DFT results

1. LiCuAl2S4 in Pc: r²SCANh heat of formation -1.3 eV/atom
2. CsV8MoSn6Sb5 in Cmmm, #65: r²SCAN+rVV10 heat of formation -0.2 eV/atom